With r²SCAN+rVV10, we obtain for Pnma CaSnO3(001) on F-43m TiCoSb(110) a W_sep of 2.85 J m⁻², a minimum interfacial distance of 1.79 Å and an interface dipole barrier of -0.510 eV.

With r²SCAN+rVV10 with HSE06 band edges, we obtain for Pr2O3(110) [Ia-3] covered by Tb(0001) [P63/mmc], lattice match 2 (remark: this method failed a lab check: a barrier's change between two metals on one substrate; 4f levels left out) an n-type barrier height of 0.754 eV and a p-type barrier height of 4.29 eV.

With r²SCAN+rVV10, we obtain for Im-3m Ta(100) on Pmmn Cu3Ge(001) a W_sep of 3.73 J m⁻², a minimum interfacial distance of 2.54 Å and a contact potential difference of -0.748 eV.

Calculations on SrTiO3(110) [Pm-3m] on a ZnS(110) [F-43m] substrate with r²SCAN+rVV10 with HSE06 band edges yield a valence band step from ZnS to SrTiO3 of -1.91 eV and a conduction band step from ZnS to SrTiO3 of -1.97 eV.

Calculations on CsICl2(01-12) [R-3m] on a ZnO(10-10) [P63mc] substrate with r²SCAN+rVV10 with HSE06 band edges yield a valence band step from ZnO to CsICl2 of 0.0229 eV and a conduction band step from ZnO to CsICl2 of 0.707 eV.

With r²SCAN+rVV10, we obtain for polar orthorhombic hafnia-structured ZrO2(210) covered by NiAl(110) an interlayer distance at the interface of 1.82 Å.

Calculations on Nb4N5(001) [I4/m] on GeTe(100) [Fm-3m] with r²SCAN+rVV10 yield a minimum interfacial distance of 2.96 Å and an interface dipole barrier of -0.994 eV.

With r²SCAN+rVV10, we obtain for Hf(0001) [P63/mmc] on RuAl(111) [Pm-3m] a W_sep of 5.69 J m⁻², a minimum interfacial distance of 2.34 Å and a contact potential difference of 0.110 eV.

With r2SCAN, we obtain for a Ti3Co/amorphous ZrO2 stack (remark: a learned potential made the glass) a work function of the metal surface exposed by separating the interface of 3.63 eV and an unrelaxed W_sep of 4.13 J m⁻².

Calculations on Cs2O(10-14) [R-3m] on a Si(100) [Fd-3m] substrate, lattice match 2 with r²SCAN+rVV10 with HSE06 band edges yield a valence band step from Si to Cs2O of -0.108 eV and a conduction band step from Si to Cs2O of 1.04 eV.

With r²SCAN+rVV10 with HSE06 band edges, we obtain for Fm-3m CsF(100) on I4/mmm Ca4Bi2O(001) a valence band step from Ca4Bi2O to CsF of -6.90 eV and a conduction band step from Ca4Bi2O to CsF of -0.475 eV.

Calculations on Ca3VN3(100) [Cmcm] on an In2O3(100) [Ia-3] substrate with r²SCAN+rVV10 with HSE06 band edges yield a valence band step from In2O3 to Ca3VN3 of 2.70 eV and a conduction band step from In2O3 to Ca3VN3 of 2.00 eV.

Calculations on AlInTe3 [No. 9] with r²SCAN+rVV10 yield an average volume per atom of 34.0 Å³ per atom.

With r²SCAN+rVV10 with HSE06 band edges, we obtain for MgS(100) [Fm-3m] on a Ca2Ge(100) [Pnma] substrate, lattice match 2 a valence band step from Ca2Ge to MgS of -3.55 eV and a conduction band step from Ca2Ge to MgS of -0.411 eV.

Calculations on orthorhombic dicobalt silicide with r2SCAN yield a shear modulus μ of 117 GPa and a modulus of elasticity in tension of 302 GPa. When it is measured, the Young's modulus is 150 GPa.

Calculations on the 2D heterostructure CaFI/SiH with r²SCAN+rVV10 with HSE06 band edges yield a conduction band step from SiH to CaFI of 0.871 eV.

With a dielectric-dependent hybrid with spin–orbit coupling, we obtain for the NaNbO3/Ba0.5Ca0.5Sn0.75Ti0.25O3 interface, pseudomorphic on SrTiO3(001) (remark: this method failed a lab check: barrier for electrons) a conduction band step from NaNbO3 to Ba0.5Ca0.5Sn0.75Ti0.25O3 of 1.40 eV.

With r²SCAN+rVV10, we obtain for Ca3PI3 [No. 214] a r2SCAN+rVV10 work of adhesion W_ad with Ag(001) of 0.69 J m⁻², a γ_int with Ag(001) (r²SCAN+rVV10) of 0.98 J m⁻² and a wetting ratio W_ad/2γ with Ag(001) (r²SCAN+rVV10) of 0.27.

With r²SCAN+rVV10, we obtain for the Al(110)–MoSi2N4 monolayer interface an unrelaxed work of adhesion of 0.278 J m⁻², an equilibrium interlayer distance d_eq of 3.46 Å, a work function Φ of the contact of 4.04 eV and an E_vac(with sheet) − E_vac(without sheet) of -0.316 eV.

Calculations on AuRh2La4 [No. 122] with r2SCAN yield a bulk modulus B_0 of 57 GPa.

Calculations on Sb(0001) [R-3m] on RuAl(110) [Pm-3m] with r²SCAN+rVV10 yield a W_sep of 1.79 J m⁻², a minimum interfacial distance of 2.57 Å and a contact potential difference of -0.684 eV.

Calculations on SrO-terminated SrTiO3(001) covered by Ni(001) with r²SCAN+rVV10 with HSE06 band edges yield an n-type barrier height of 0.786 eV.

With r²SCAN+rVV10, we obtain for Rh(111) [Fm-3m] on Y2SiO5(11-1) [C2/c] (remark: this method failed a lab check: work of separation) a W_sep of 1.30 J m⁻².

Calculations on a Co3Ti/amorphous Al2O3 stack with r2SCAN (remark: a learned potential made the glass; this method failed a lab check: effective work function on HfO₂) yield an effective work function of the metal on the dielectric of 4.20 eV.

With r2SCAN, we obtain for AlCo4Mn3 [No. 229] a D_calc of 7.80 g/cm³, an energy above the convex hull of competing phases of 41 meV atom⁻¹, a cohesive energy of the solid of 4.25 eV atom⁻¹ and a D(E_F) of 0.51 per eV per atom.

Calculations on Imm2 Cu2GeTe3(010) on I4/mmm SrO2(001) with r²SCAN+rVV10 with HSE06 band edges (remark: this method failed a lab check: a barrier's change between two metals on one substrate) yield an n-type barrier height of 3.07 eV and a p-type barrier height of 1.64 eV.

With r²SCAN+rVV10, we obtain for SrZn2P2(10-11) [P-3m1] on Ge(100) [Fd-3m], lattice match 2 a minimum interfacial distance of 2.51 Å and an interface dipole barrier of -0.963 eV.

With r²SCAN+rVV10 with HSE06 band edges, we obtain for P21/c La2Si2O7(011) on P-4m2 AlInP2(112) [zincblende (110)] a valence band step from AlInP2 to La2Si2O7 of -2.75 eV and a conduction band step from AlInP2 to La2Si2O7 of 2.01 eV.

Calculations on Pd13Te3(100) [Fd-3m] on TaN(100) [Fm-3m] with r²SCAN+rVV10 yield a W_sep of 2.44 J m⁻², a minimum interfacial distance of 2.41 Å and a contact potential difference of 1.65 eV.

Calculations on P(010) [Cmce] on a Si(100) [Fd-3m] substrate, lattice match 4 with r²SCAN+rVV10 with HSE06 band edges yield a valence band step from Si to P of 0.887 eV and a conduction band step from Si to P of 0.164 eV.

Calculations on VB(010) [Cmcm] on PdP2O6(010) [Pmna] with r²SCAN+rVV10 yield a minimum interfacial distance of 1.94 Å.

Calculations on α-YSF [P4/nmm] with an optimally tuned hybrid (PBE-based, with a spin-orbit correction) yield an offset of the lowest direct gap above the band gap, calculated with the optimally tuned hybrid of 0.00 eV.